Calculated properties

The (107) surface of Y3Ni8Ge8 (space group I4/mmm) (no spin) was studied in r²SCAN, where its WF equals 4.04 eV.

Within r²SCAN, a (100)-oriented CoGeO4 surface (space group Cmmm) is found to have a WF of 7.11 eV.

The (010) surface of YSn2Ge (space group Cmcm) was studied in r²SCAN, where its WF equals 4.74 eV.

Within r2SCAN+rVV10, a (11-21)-oriented HoErTaB6 surface (space group P-6m2) is found to have a WF of 3.74 eV.

Within r²SCAN, the (100) surface of ScAuPb (space group F-43m) is found to have a WF of 3.82 eV.

a (170)-oriented TbFeAl2 surface (space group Cmcm) was studied in r²SCAN, where its WF equals 3.27 eV.

The (10-11) surface of LaPd4B (space group P6/mmm) was studied in r²SCAN, where its WF equals 3.88 eV.

The (123) surface of Th2MoTc2CoSi4 (space group Ibam) was studied in r²SCAN, where its WF equals 4.00 eV.

The (130) surface of GaZr6N4 (space group Cmcm) was studied in r²SCAN, where its WF equals 3.21 eV.

Within r²SCAN, a (114)-oriented surface of TiAl3 (titanium trialuminide) (space group I4/mmm) is found to have a WF of 4.27 eV.

Within r²SCAN, a (310)-oriented Ti4V2Ga2Ge4C3 surface (space group Cmc21) is found to have a WF of 4.13 eV.

Within r²SCAN, a (10-12)-oriented ordered Zr0.5Ti0.5N surface (space group P63/mmc) is found to have a WF of 3.79 eV.

Within r²SCAN, the (211) surface of MgAu2 (space group I4/mmm) is found to have a WF of 4.10 eV.

a (11-22)-oriented VTcSi4 surface (space group P6422) was studied in r²SCAN, where its WF equals 4.46 eV.

The (10-14) surface of Y2RhAs2 (space group P63/mmc) was studied in r²SCAN, where its WF equals 3.52 eV.

a (100)-oriented Ba2Ni2SnP surface (space group Cmc21) was studied in r²SCAN, where its WF equals 1.29 eV.